KLaGeSe4 (P21) by r²SCAN+rVV10 => b-axis hole effective mass 0.24 mₑ, hole effective mass at 5° from the a axis 3.0 mₑ, hole effective mass m_h* at 5° from the (001) normal 12 mₑ